Computed values

Ga3Al2As4Sb [R3m], neutral antimony antisite on the arsenic site (Sb_As) (site 4 of 4), 30-atom simulation cell, with respect to the elemental phases
functional: DFT-PBE
defect formation enthalpy ΔHf: 0.71 eV

In2AlSb3 [P3m1], neutral indium antisite on the aluminum site (In_Al), 24-atom simulation cell, with respect to the elemental phases
functional: PBE+D3
defect formation enthalpy ΔHf: -0.02 eV

Cs3Rb3Cl3IBr2 [Cmm2], neutral rubidium self-interstitial (Rb_i), 36-atom simulation cell, with respect to the elemental phases
functional: PET-OMat-S+D3(BJ) (machine-learned potential)
defect formation enthalpy ΔHf: 1.36 eV

Cu2NF [P-4m2], neutral vacant copper site (Va_Cu), 32-atom simulation cell, with respect to the elemental phases
functional: DFT-PBE
defect formation enthalpy ΔHf: 1.10 eV

Ta3NbSi4C8 [I-4m2], neutral vacant tantalum site (Va_Ta) (site 2 of 2), 32-atom simulation cell, with respect to the elemental phases
functional: PET-OMat-S (machine-learned potential)
defect formation enthalpy ΔHf: 2.80 eV

HfTi3N4 [Cmmm], neutral hafnium antisite on the titanium site (Hf_Ti) (site 1 of 2), 32-atom simulation cell, with respect to the elemental phases
functional: PET-MAD-S 1.6 (machine-learned potential)
defect formation enthalpy ΔHf: 0.16 eV

Cs2AgYF6 [Fm-3m], neutral Y-on-Ag antisite, 40-atom cell, from the pure elements
functional: WC
remark: doubtful: it includes the strain energy of another functional's geometry
defect formation enthalpy ΔHf: -1.46 eV

Mg2AgCuSb2 [R3m], neutral antimony antisite on the silver site (Sb_Ag), 24-atom simulation cell, with respect to the elemental phases
functional: PBE+D3
remark: doubtful: it includes the strain energy of another functional's geometry
defect formation enthalpy ΔHf: 2.09 eV

α-Ti [P63/mmc], neutral O interstitial, 36-atom cell, from the pure elements
functional: DFT (r2SCAN)
defect formation enthalpy ΔHf: -6.11 eV

ScZnAlO4 [Imma], neutral aluminum antisite on the scandium site (Al_Sc), 28-atom simulation cell, with respect to the elemental phases
functional: DFT (LDA)
remark: doubtful
defect formation enthalpy ΔHf: 0.74 eV

Mg3Zn5O8 [P3m1], neutral zinc antisite on the magnesium site (Zn_Mg) (site 2 of 3), 48-atom simulation cell, with respect to the elemental phases
functional: PBE+D3(BJ)
remark: doubtful: it includes the strain energy of another functional's geometry
defect formation enthalpy ΔHf: 2.31 eV

ScGaAlInO6 [R3], neutral aluminum antisite on the scandium site (Al_Sc), 40-atom simulation cell, with respect to the elemental phases
functional: PET-MAD-S 1.6 (machine-learned potential)
defect formation enthalpy ΔHf: 1.78 eV

chalcopyrite GaAlP2, neutral phosphorus antisite on the gallium site (P_Ga), 32-atom simulation cell, with respect to the elemental phases
functional: DFT (r2SCAN)
defect formation enthalpy ΔHf: 3.04 eV

Sr5Si3 [Fmmm], neutral Sr vacancy (4-fold site), 32-atom cell, Si-rich
functional: DFT-PBE
defect formation enthalpy ΔHf: 0.68 eV

AgAlSb4O12 [P2/m], neutral Sb vacancy (site 2 of 2), 36-atom cell, from the pure elements
functional: DFT (r2SCAN)
remark: doubtful: it includes the strain energy of another functional's geometry
defect formation enthalpy ΔHf: 9.43 eV

ZnHgSTe [P3m1], neutral vacant tellurium site (Va_Te), 36-atom simulation cell, with respect to the elemental phases
functional: DFT (r2SCAN)
defect formation enthalpy ΔHf: 1.83 eV

stishovite (SiO2) [P42/mnm], neutral vacant silicon site (Va_Si), 48-atom supercell, Si-rich conditions
functional: MACE-MPA-0+D3(BJ) (machine-learned potential)
defect formation enthalpy ΔHf: 14.27 eV

Nb2Mo2SSe7 [P3m1], neutral vacant selenium site (Va_Se) (site 4 of 7), 36-atom simulation cell, with respect to the elemental phases
functional: optB88-vdW
remark: doubtful: it includes the strain energy of another functional's geometry
defect formation enthalpy ΔHf: 2.44 eV

Al5P3Sb2 [R3m], neutral vacant phosphorus site (Va_P) (site 1 of 3), 40-atom simulation cell, with respect to the elemental phases
functional: MACE-MPA-0 (machine-learned potential)
defect formation enthalpy ΔHf: 2.88 eV

Lu2CdSe4 [Fd-3m], neutral Cd-on-Lu antisite, 28-atom cell, from the pure elements
functional: DFT-PBE
remark: doubtful: it includes the strain energy of another functional's geometry
defect formation enthalpy ΔHf: 4.39 eV

In2GaAlO6 [P-6m2], neutral aluminum antisite on the indium site (Al_In), 30-atom simulation cell, with respect to the elemental phases
functional: DFT-PBEsol
remark: doubtful
defect formation enthalpy ΔHf: -3.07 eV

GeSi3C3Sn [P3m1], neutral tin antisite on the germanium site (Sn_Ge), 32-atom simulation cell, with respect to the elemental phases
functional: optB86b-vdW
remark: doubtful: it includes the strain energy of another functional's geometry
defect formation enthalpy ΔHf: 0.84 eV

fcc Ag, neutral nitrogen interstitial (N_i), 27-atom simulation cell, with respect to the elemental phases
functional: PET-OMAD-S (machine-learned potential)
defect formation enthalpy ΔHf: 3.23 eV

MgZn3O4 [P3m1], neutral vacant oxygen site (Va_O) (site 4 of 8), 48-atom simulation cell, with respect to the elemental phases
functional: MACE-MPA-0 (machine-learned potential)
defect formation enthalpy ΔHf: 5.88 eV